clean Ru(0001), reaction AlH3(NMe3) → AlH2(NMe3)* + H* (AlH3(NMe3) = trihydrido(trimethylamine)aluminium), lateral cell area: 1.01 nm² | RPBE//r2SCAN+rVV10 (remark: not checked against measurements) | reaction energy with the products still adsorbed, referenced to the separated reactants -2.93 eV
H-transfer step from adsorbed CHCHCHCHCHCC to the Mo(110) surface, CHCHCHCHCHCC* → CCHCHCHCHCC* + H* | RPBE//rev-vdW-DF2 (remark: not checked against measurements) | ΔE_r (each adsorbed species calculated separately) -0.34 eV